Ca₂TiPbO₆ [Fm3̄m, cubic] by HISS => calculated smallest direct gap 4.609 eV
Ba₂RhTaO₆ [Fm3̄m, cubic] by PBE0-1/3 => calculated smallest direct gap 4.827 eV
chalcopyrite AgAlS₂ by HSE => calculated smallest direct gap 2.847 eV [expt.: band gap = 3.13 eV (chalcopyrite)]
Mg₂NBr [R3̄m, rhombohedral] by TASK => calculated smallest direct gap 4.081 eV
RbBiSTe [R3m] by rVV10 => calculated smallest direct gap 1.361 eV
LiAgTe [Cmme, orthorhombic] by DSH => calculated smallest direct gap 3.512 eV
InGa₃Te₃S [P3m1, trigonal], under 1.5 GPa by DD-PBE0 => calculated smallest direct gap 1.133 eV
Mo2WSe6 [Cm], at 0.5 GPa by AK13 => calculated smallest direct gap 1.266 eV